DFT results

Ge₃₂Se₆₃S₅ glass by r2SCAN+rVV10 (remark: a learned potential made the glass; this method failed its lab check; its conductivities tend to be low) → Allen–Feldman thermal conductivity κ_AF at T = 100 K 0.132 W/mK, Allen–Feldman thermal conductivity κ_AF at T = 150 K 0.143 W/mK, Allen–Feldman thermal conductivity κ_AF at T = 200 K 0.148 W/mK, Allen–Feldman thermal conductivity κ_AF at T = 250 K 0.150 W/mK, Allen–Feldman thermal conductivity κ_AF at T = 400 K 0.154 W/mK, Allen–Feldman thermal conductivity κ_AF at T = 500 K 0.155 W/mK
59TiO₂·41BaO glass by r2SCAN+rVV10 (remark: a learned potential made the glass) → mean Z*_Ba 2.83 e, mean Z*_O -2.29 e, mean Z*_Ti 4.20 e
Zr₃₃.₃₃O₆₆.₆₇ glass, substitutional arsenic on the oxygen site (As_O), mean over sites, Fermi level at the valence band's top, against black As and O2 molecules by r2SCAN (remark: the same calculation in HSE06 failed its lab check; a learned potential made the glass) → formation energy in charge state +1 4.46 eV, formation energy in charge state 0 7.40 eV, formation energy in charge state -1 9.92 eV
71Nb₂O₅·29Bi₂O₃ glass by r2SCAN+rVV10 (remark: a learned potential made the glass; this method failed its lab check; its conductivities tend to be low) → Allen–Feldman thermal conductivity κ_AF at T = 600 K 0.754 W/mK
Si₀.₇Ba₀.₂La₀.₁O₁.₃₆₁N₀.₂₅₉ glass by r2SCAN+rVV10 (remark: a learned potential made the glass; this method failed its lab check; its conductivities tend to be low) → diffuson thermal conductivity (Allen-Feldman) at room temperature 0.667 W/mK, thermal diffusivity (300 K) 0.361 mm²/s
33.3Nb₂O₅·66.7TiO₂ glass by r2SCAN+rVV10 (remark: a learned potential made the glass; this method failed its lab check; its conductivities tend to be low) → Allen–Feldman thermal conductivity κ_AF at T = 100 K 0.462 W/mK, Allen–Feldman thermal conductivity κ_AF at T = 150 K 0.654 W/mK, Allen–Feldman thermal conductivity κ_AF at T = 200 K 0.791 W/mK, Allen–Feldman thermal conductivity κ_AF at T = 250 K 0.890 W/mK, Allen–Feldman thermal conductivity κ_AF at T = 400 K 1.06 W/mK, Allen–Feldman thermal conductivity κ_AF at T = 500 K 1.11 W/mK
Y₄₀O₆₀ glass, substitutional germanium on the yttrium site (Ge_Y), mean over sites by HSE06 (remark: this method missed its lab check; a learned potential made the glass) → vertical CTL (0 → +1) vs. VBM 1.09 eV, vertical charge transition level below the CBM, charge 0 to +1 4.07 eV, vertical CTL (0 → -1) vs. VBM 4.02 eV, vertical charge transition level below the CBM, charge 0 to -1 1.13 eV, vertical CTL (-1 → 0) vs. VBM 0.86 eV, vertical charge transition level below the CBM, charge -1 to 0 4.29 eV
amorphous Si44Te56 by r2SCAN+rVV10 (remark: a learned potential made the glass) → mean Z*_Si 1.22 e, mean Z*_Te -0.96 e
amorphous Hf73Al27 oxynitride with 17% N by r2SCAN+rVV10 (remark: a learned potential made the glass) → harmonic c_V at 100 K 0.119 J g⁻¹ K⁻¹, harmonic c_V at 150 K 0.181 J g⁻¹ K⁻¹, harmonic c_V at 200 K 0.232 J g⁻¹ K⁻¹, harmonic c_V at 250 K 0.271 J g⁻¹ K⁻¹, harmonic c_V at room temperature 0.301 J g⁻¹ K⁻¹, harmonic c_V at 400 K 0.340 J g⁻¹ K⁻¹
Si₄₂.₈₆N₅₇.₁₄ glass (at.%), substitutional chromium on the silicon site (Cr_Si) by HSE06 (remark: this method missed its lab check in oxides; a learned potential made the glass; often inside a band) → standard deviation over sites of the vertical charge transition level above the VBM, charge -1 to -2 0.28 eV
53ZnO·34SnO₂·13WO₃ glass by r2SCAN+rVV10 (remark: a learned potential made the glass) → mass per unit volume 6.293 g cm⁻³, elastic modulus (E) 97.377 GPa, mean cationic coordination number ⟨CN⟩ 5.013, average bond length d_avg 2.009 Å, ΔE_form -1.777 eV atom⁻¹
Sn₈As₁₈Sb₁₁Se₆₃ glass by r2SCAN+rVV10 (remark: a learned potential made the glass) → harmonic c_V at 500 K 0.285 J g⁻¹ K⁻¹, harmonic c_V at 600 K 0.286 J g⁻¹ K⁻¹
amorphous Al65Ti19Hf16 oxide by r2SCAN+rVV10 (remark: a learned potential made the glass) → Cahill-Pohl lower limit to the thermal conductivity at room temperature 1.3 W/mK, Cahill minimum lattice thermal conductivity κ_min at high temperature 1.6 W/mK, longitudinal speed of sound 6.60 km/s, shear-wave velocity V_S 3.62 km/s
amorphous Sb36Ge30Te34 by r2SCAN+rVV10 (remark: a learned potential made the glass; this method failed its lab check; its conductivities tend to be low) → Allen–Feldman thermal conductivity κ_AF at T = 600 K 0.158 W/mK
amorphous Hf71Al22Ti7 oxide by r2SCAN+rVV10 (remark: a learned potential made the glass; this method failed its lab check; its conductivities tend to be low) → diffuson thermal conductivity (Allen-Feldman) at room temperature 0.852 W/mK, thermal diffusivity (300 K) 0.336 mm²/s
60TiO₂·28ZrO₂·12MgO glass by r2SCAN+rVV10 (remark: a learned potential made the glass) → electronic contribution to the dielectric constant 5.04, static dielectric constant ε_0 24.8